First-principles data

Formula	Symmetry	Case	Theory	Remark	Result
In3B5N8	Pmm2	-	rev-vdW-DF2	doubtful	hole mass (harmonic mean over directions) 0.329 m_e
GaAl2AsSb2	Imm2	-	WC	-	hole mass (harmonic mean over directions) 0.112 m_e
Al3GaP4	P-43m	+1.6% (111) biaxial strain, out-of-plane dimension fixed	r2SCAN+D4	-	hole mass (harmonic mean over directions) 0.325 m_e
T2-MgAl2C2	-	under biaxial strain of -1.6% in the (11-20) plane	DFT (LDA)	doubtful	hole mass (harmonic mean over directions) 0.634 m_e
In3GaS4	I422	P = 0.5 GPa	DFT-PBE	doubtful: the gap is so narrow that the bands may be inverted	hole mass (harmonic mean over directions) 0.460 m_e
Li2CuF4	P21/c	-	PBE+D3(BJ)	-	hole mass (harmonic mean over directions) 5.491 m_e; largest spin moment on one atom 0.659 μB
fluorite calcium fluoride	-	-	DFT (LDA)	-	hole mass (harmonic mean over directions) 1.870 m_e
In4Se3S	R3m	under biaxial strain of -2.4% in the (0001) plane	PBE+D3(BJ)	-	hole mass (harmonic mean over directions) 0.194 m_e; mean in-plane stress, positive in tension -1.962 GPa
cubic perovskite barium titanate	-	-	DFT-r2SCAN	doubtful	hole mass (harmonic mean over directions) 1.118 m_e
ScAlN2	Cm	under biaxial strain of -1.5% in the (010) plane	DFT-PBE	-	hole mass (harmonic mean over directions) 2.912 m_e; energy relative to the unstrained cell 4.418 meV/atom; mean in-plane stress, positive in tension -3.595 GPa
Cu2AlGaO4	P-3m1	-	DFT-PBE	doubtful	hole mass (harmonic mean over directions) 4.111 m_e
LuSi2TaO8	I-4m2	-	r2SCAN+D3(BJ)-ATM	doubtful	hole mass (harmonic mean over directions) 3.129 m_e
YAlGa2N4	R3m	at the lattice parameters of YScGa2N4	optB88-vdW	-	hole mass (harmonic mean over directions) 0.522 m_e
PbGeSeS3	P1	at the lattice parameters of SnGeSeS3	DFT-PBEsol	doubtful	hole mass (harmonic mean over directions) 0.376 m_e
In3P2As	Cc	-	DFT-PBE	-	hole mass (harmonic mean over directions) 0.068 m_e
BaSrHfZrO6	Pmmm	-	DFT-r2SCAN	doubtful	hole mass (harmonic mean over directions) 1.237 m_e